With r2SCAN, we obtain for the (110) surface of BaAgAsTe3 (space group P21/m) (3.9 Å film) a surface formation energy of 0.32 J m-2.
With HISS, we obtain for the (0 1 0) surface of ordered InAs$_{0.2}$Sb$_{0.8}$ (space group Imm2) (11.4 Å thick) an electron affinity χ of 3.88 eV.
Calculations on a neutral Cu monovacancy (site 3 of 3) in Rh$_{3}$Cu$_{5}$ (space group R-3m) (32-atom host supercell) with HSE06 yield a density of states within about 0.4 eV of the Fermi energy of 0.628 states/eV per atom.
Calculations on substitutional Zn on the Ag site (next to 9 Ag and 1 Sc) in ScAg$_{5}$ (space group P4/mmm) (sublattice concentration 1/20) with r2SCAN yield a substitutional energy of -0.08 eV.
With LDA, we obtain for substitutional Hg on the In site in Ba$_{2}$RuInO$_{6}$ (space group Fm-3m) (sublattice concentration 1/4) (remark: not the ground state; doubtful: it includes the strain energy of another functional's geometry) a substitutional energy of 3.71 eV.
Calculations on the (1 1 0) surface of HgTl (space group Pm-3m) (8.0 Å thick) with HSE06 yield a density of states within about 0.2 eV of the Fermi energy of 0.468 states/eV per atom.
With PET-OMAD-S (machine-learned potential), we obtain for Zn3CdSSe2Te (space group Pm) a bulk modulus B of 57 GPa.
With optB86b-vdW, we obtain for substitutional Hg on the Al site in antiperovskite Y$_{3}$AlC (sublattice concentration 1/8) (remark: doubtful: it includes the strain energy of another functional's geometry) a substitutional energy of 0.14 eV.
With PET-OMat-S (machine-learned potential), we obtain for Ni$_{5}$Al$_{3}$ (space group Cmmm) an average volume per atom of 11.6 Å^3/atom.
Calculations on the (0 1 0) surface of BeZnS$_{2}$ (space group Cm) (3.6 Å thick) with r2SCAN+D4 yield a calculated E$_{g}$ of 4.21 eV.
Calculations on substitutional P on the S site (next to 3 Cd and 1 Hg) in Cd$_{3}$Hg$_{2}$Zn$_{2}$S$_{7}$ (space group R3m) (P doping level: 3.57%) with LDA (remark: doubtful: the moment doesn't fit the electron count, so bands are partly filled on this k-mesh) yield a total spin magnetic moment of the cell of 0.556 μB and a maximum site-projected spin moment of 0.211 μB.
Calculations on the (10-10) surface of La2Rh3Zn (space group P63/mmc) (14.5 Å film) with PBEsol yield a density of states within about 0.2 eV of the Fermi energy of 0.696 states/eV per atom.
With r2SCAN, we obtain for SrRhZnIn (space group R3m) a heat of formation of -0.44 eV/atom.
Calculations on Zr substituting for Sc (site 2 of 2) in ScInGaN3 (space group P3m1) (1 in 6) with HSE06 yield a calculated largest eigenvalue gap in the neighborhood of the Fermi level of 1.607 eV and a calculated gap between the highest occupied and lowest unoccupied levels of 0.000 eV.
Calculations on the (1 0 1) surface of Au$_{4}$Cu (space group I4/mmm) (11.3 Å thick) with r2SCAN yield a density of states within about 0.2 eV of the Fermi energy of 0.282 states/eV per atom.
Calculations on Zr substituting for Ti in Ti2WAl (space group Fm-3m) (1 in 16) with optB88-vdW (remark: doubtful: it includes the strain energy of another functional's geometry) yield a substitutional energy of 0.50 eV.